formula & case & theory & remark & enthalpy change from the free reactants at 298 K [kJ/mol] \\
\hline
intermediate in the gas-phase exchange of ligands between Ni(CH2CHCH2)2 and Al(CH3)3 to give Ni(CH2CHCH2)(CH3) and Al(CH2CHCH2)(CH3)2 & singlet, with both the old and the new bonds & PBE0-D3(BJ)//ωB97X-D3(BJ) & not checked against measurements & -32.1 \\
gas-phase Ta(CH3O)5 + AlH3 ligand-exchange product complex before dissociation into TaH(CH3O)4 and AlH2(CH3O) & singlet & ωB97M-V//ωB97X-D3(BJ) & not checked against measurements & -194.3 \\
entrance-channel complex of the gas-phase PtCl2(CO)2 + CH3CH2I → Pt(C2H5)Cl2I(CO)2 oxidative addition & singlet & r2SCAN-D4//ωB97X-D3(BJ) & not checked against measurements & -23.4 \\
gas-phase adduct of Zn(CH3)2 with N2H4 preceding protonolysis to Zn(NH2NH)(CH3) and CH4 & singlet & PW6B95-D3(BJ)//ωB97X-D3(BJ) & not checked against measurements & -32.4 \\
product complex of the gas-phase reaction Hf(CH3)2Cp2 + Si(OH)(OSiH3)3 → Hf(CH3)Cp2(OH) + Si(CH3)(OSiH3)3 & singlet; second reactant: a molecular model of a lone silanol; surface modeled: silica & ωB97M-V//ωB97X-D3(BJ) & not checked against measurements & -87.7 \\
gas-phase NbF5 + AlCl3 ligand-exchange product complex before dissociation into NbClF4 and AlCl2F & singlet & r2SCAN-D4//ωB97X-D3(BJ) & not checked against measurements & -139.8 \\
reactant complex (RC) for MoOCl4 + HOSiH2OSiH2OH → MoO(OSiH2OSiH2OH)Cl3 + HCl in the gas phase & singlet; path: proton relay through the neighboring OH; second reactant: a molecular model of a pair of neighbouring silanols; surface modeled: silica & PW6B95-D3(BJ)//ωB97X-D3(BJ) & not checked against measurements & -68.2 \\
precursor complex in the gas-phase ligand metathesis of AlH(CH3)2 with BH3 giving AlH2(CH3) and BH2CH3 & singlet & r2SCAN-D4//ωB97X-D3(BJ) & not checked against measurements & -190.6 \\
the product complex of the gas-phase ligand exchange VOCl3 + AlH3 → VH(O)Cl2 + AlH2Cl & singlet & PW6B95-D3(BJ)//ωB97X-D3(BJ) & not checked against measurements & -164.6 \\
product complex of the gas-phase reaction Hf(CH3O)3Cp + Si(OH)2(OSiH3)2 → Hf(OSi(OH)(OSiH3)2)(CH3O)2Cp + CH3OH & singlet; second reactant: a molecular model of a geminal silanol; surface modeled: silica & PW6B95-D3(BJ)//ωB97X-D3(BJ) & not checked against measurements & -89.0 \\
precursor complex for the gas-phase Al(CH3)2Cl + SiF2 → Al(SiF2CH3)(CH3)Cl insertion & singlet & ωB97M-V//ωB97X-D3(BJ) & not checked against measurements & -78.3 \\
product complex for the gas-phase abstraction reaction MoOCl3 + H → MoOCl2 + HCl & triplet & PBE0-D3(BJ)//ωB97X-D3(BJ) & not checked against measurements & -118.2 \\
an intermediate of the gas-phase ligand exchange HfI4 + AlH3 → HfHI3 + AlH2I & singlet, with both the old and the new bonds & ωB97M-V//ωB97X-D3(BJ) & not checked against measurements & -110.4 \\
reactant complex of the gas-phase reaction Si(OCH3)3(CH2CH2CH3) + Si(OH)3(Si(OH)3) → Si(OCH3)2(Si(OH)3)(CH2CH2CH3) + Si(OH)3(OCH3) & singlet; second reactant: a molecular model of an oxygen vacancy, which is an Si-Si bond; surface modeled: silica & ωB97M-V//ωB97X-D3(BJ) & not checked against measurements & -51.5 \\
reactant complex of the gas-phase reaction CoCp(CO) + Si(OH)(NH2)3 → CoH(OSi(NH2)3)Cp(CO) & triplet; second reactant: a molecular model of a silanol on nitride; surface modeled: silicon nitride & PW6B95-D3(BJ)//ωB97X-D3(BJ) & not checked against measurements & -60.9 \\
reactant complex of the gas-phase reaction HfCpCl3 + cyclo[NHSiH2NHSiH2] → Hf(NHSiH2NHSiH2Cl)CpCl2 & singlet; second reactant: a molecular model of a silazane ring of two Si; surface modeled: silicon nitride & PBE0-D3(BJ)//ωB97X-D3(BJ) & not checked against measurements; a structure keeps a stray imaginary mode & -60.2 \\
the product complex of the gas-phase ligand exchange HfF4 + AlI3 → HfF3I + AlFI2 & singlet & PW6B95-D3(BJ)//ωB97X-D3(BJ) & not checked against measurements & -136.2 \\
reactant complex of the gas-phase ligand exchange Ti(CH3)2Cp2 + AlH3 → TiH(CH3)Cp2 + AlH2(CH3) & singlet & PBE0-D3(BJ)//ωB97X-D3(BJ) & not checked against measurements & -57.0 \\
product complex of the gas-phase ligand exchange Cu(iPr-amd) + SiH2Cl2 → CuCl + SiH2ClN(C(CH3)(NCH(CH3)2))(CH(CH3)2) & singlet; iPr-amd: N,N'-diisopropylacetamidinate & ωB97M-V//ωB97X-D3(BJ) & not checked against measurements & -207.5 \\
intermediate in the gas-phase exchange of ligands between Ga(CH3)3 and AlH3 to give GaH(CH3)2 and AlH2(CH3) & singlet, with both the old and the new bonds & PBE0-D3(BJ)//ωB97X-D3(BJ) & not checked against measurements & -109.3 \\
gas-phase TiBr4 + AlI3 ligand-exchange product complex before dissociation into TiBr3I and AlBrI2 & singlet & r2SCAN-D4//ωB97X-D3(BJ) & not checked against measurements & -36.8 \\
precursor complex in the gas-phase ligand metathesis of PtF6 with AlCl3 giving PtClF5 and AlCl2F & triplet & PW6B95-D3(BJ)//ωB97X-D3(BJ) & not checked against measurements; strong spin-orbit coupling is left out & -275.1 \\
reactant complex of the gas-phase reaction HF + Si(NH2)3 → H + SiF(NH2)3 & doublet; second reactant: a molecular model of a K centre, which is a threefold Si with an unpaired electron; surface modeled: silicon nitride & PBE0-D3(BJ)//ωB97X-D3(BJ) & not checked against measurements & -50.2 \\
reactant adduct of the vapor-phase abstraction step AlH(CH3)2 + Cl → Al(CH3)2 + HCl & doublet & r2SCAN-D4//ωB97X-D3(BJ) & not checked against measurements & -218.2 \\
the reactant complex of the gas-phase abstraction Ru(cymene)(tmm) + H → Ru(cyclo[C(CH(CH3)2)CHCHC(CH2)CHCH])(tmm) + H2 & doublet; cymene: p-cymene, tmm: trimethylenemethane & PW6B95-D3(BJ)//ωB97X-D3(BJ) & not checked against measurements & -0.1 \\
reactant complex of the gas-phase protolysis Rh(C2H4)2Cp + HCl → Rh(C2H4)2Cl + CpH & singlet & PBE0-D3(BJ)//ωB97X-D3(BJ) & not checked against measurements & -31.9 \\
product complex of the gas-phase reaction Al(CH3CH(CH3)O)(CH3)2 + Si(OOH)(OSiH3)3 → Al(OOSi(OSiH3)3)(CH3)2 + CH3CH(CH3)OH & singlet; second reactant: a molecular model of a hydroperoxide; surface modeled: silica & ωB97M-V//ωB97X-D3(BJ) & not checked against measurements & -131.4 \\
product complex of the gas-phase protolysis Ir(EtCp)(chd) + N2H4 → Ir(NH2NH)(chd) + EtCpH & singlet; EtCpH: 1-ethylcyclopentadiene, chd: 1,3-cyclohexadiene & r2SCAN-D4//ωB97X-D3(BJ) & not checked against measurements & 55.1 \\
the product complex of the gas-phase abstraction WF6 + H → WF5 + HF & doublet & ωB97M-V//ωB97X-D3(BJ) & not checked against measurements; strong spin-orbit coupling is left out & -121.9 \\
entrance-channel complex of the gas-phase MoI4 + NH3 → MoH(NH2)I4 oxidative addition & triplet & ωB97M-V//ωB97X-D3(BJ) & not checked against measurements & -98.1 \\
precursor complex in the gas-phase ligand metathesis of WF6 with AlI3 giving WF5I and AlFI2 & singlet & r2SCAN-D4//ωB97X-D3(BJ) & not checked against measurements & -26.4 \\
reactant complex of the gas-phase reaction Ru(EtCp)2 + Si(OH)(NH2)3 → Ru(OSi(NH2)3)(EtCp) + EtCpH & singlet; second reactant: a molecular model of a silanol on nitride; surface modeled: silicon nitride; EtCpH: 1-ethylcyclopentadiene & PW6B95-D3(BJ)//ωB97X-D3(BJ) & not checked against measurements & -33.0 \\